Compound & Case & Theory & Remark & Bond-averaged Cl-Ge ICOHP for added Cl atoms with Ge coordination number 1 [eV] & ⟨ICOBI⟩(Cl–Ge), added Cl, CN_Ge = 1 \\
\hline
initially bare (110)-oriented rutile GeO$_{2}$ after replacement of 0.9 × 10¹⁴ O atoms/cm² with 2 Cl per atom removed & in-plane supercell area: 1.07 nm2 & r2SCAN+rVV10 & from a provisional projection; sensitive to the slab's thickness & -6.74 & 0.83 \\